## orthorhombic tin silicide SnSi (Pmma, orthorhombic), -2% biaxial strain in the (010) plane
MACE-MPA-0 (machine-learned potential) results
E_strained − E_unstrained: 5.384 meV atom⁻¹
average in-plane stress (σ_xx + σ_yy)/2 (tensile > 0): -1.646 GPa

## Pt (Fm-3m), +1.2% biaxial strain in the (111) plane
DFT-PBE results
remark: doubtful: it includes the strain energy of another functional's geometry
E_strained − E_unstrained: -8.450 meV atom⁻¹

## orthorhombic strontium hafnate (Imma, orthorhombic), +1% uniaxial strain along [100]
DFT-PBEsol results
E_strained − E_unstrained: 0.937 meV atom⁻¹
uniaxial stress (tension positive): 2.420 GPa

## Ga2BAs3 (P3m1), -1% biaxial strain in the (0001) plane
DFT-PBE results
E_strained − E_unstrained: 2.250 meV atom⁻¹
average in-plane stress (σ_xx + σ_yy)/2 (tensile > 0): -1.696 GPa

## WMo3 (Pmma), +1.2% uniaxial strain along [001]
PET-MAD-S 1.6 (machine-learned potential) results
E_strained − E_unstrained: 1.955 meV atom⁻¹
uniaxial stress (tension positive): 3.260 GPa

## tetragonal In2PAs (P-4m2, tetragonal), +2% biaxial strain in the (110) plane
GFN1-xTB (tight binding) results
E_strained − E_unstrained: 3.963 meV atom⁻¹
average in-plane stress (σ_xx + σ_yy)/2 (tensile > 0): 1.155 GPa

## tetragonal Hg5Se4Te (I-4m2, tetragonal), +1% uniaxial strain along [001]
MACE-MPA-0 (machine-learned potential) results
E_strained − E_unstrained: 0.191 meV atom⁻¹
uniaxial stress (tension positive): 0.193 GPa

## GeSSe, sheet, -1.5% biaxial strain in its plane
MACE-MPA-0 (machine-learned potential) results
E_strained − E_unstrained: 5.216 meV atom⁻¹
average in-plane stress (tensile positive): -1.648 N/m

## beta-Si3N4 (P63/m), +0.5% biaxial strain in the (0001) plane
PBEsol+D3(BJ) results
E_strained − E_unstrained: 0.902 meV atom⁻¹
average in-plane stress (σ_xx + σ_yy)/2 (tensile > 0): 2.734 GPa

## tetragonal CsBrF (I4/mmm, tetragonal), +1.5% biaxial strain in the (001) plane, other dimensions held
PET-OMAD-S (machine-learned potential) results
E_strained − E_unstrained: 1.569 meV atom⁻¹
average in-plane stress (σ_xx + σ_yy)/2 (tensile > 0): 0.524 GPa

## alpha-tin selenide, -2.4% biaxial strain in the (100) plane
rev-vdW-DF2 results
E_strained − E_unstrained: 9.175 meV atom⁻¹
average in-plane stress (σ_xx + σ_yy)/2 (tensile > 0): -2.338 GPa

## monoclinic Ti2SiTe6 (C2/m, monoclinic), +2% biaxial strain in the (001) plane
rev-vdW-DF2 results
remark: doubtful
E_strained − E_unstrained: 6.465 meV atom⁻¹